First-principles data

| Formula | Space group | Case | Method | Remark | Result |
|---|---|---|---|---|---|
| Cu3VSe2Te2 | I-4m2 | - | PBEsol | - | hole effective mass mh* harmonically averaged over directions 0.448 m_0; ΔE vs. Cmm2 order 4.192 meV atom⁻¹ |
| C15H7Cl2N4O2 | P21/c | 2 GPa | rVV10 | doubtful: the gap is so narrow that the bands may be inverted | hole effective mass mh* harmonically averaged over directions 0.725 m_0 |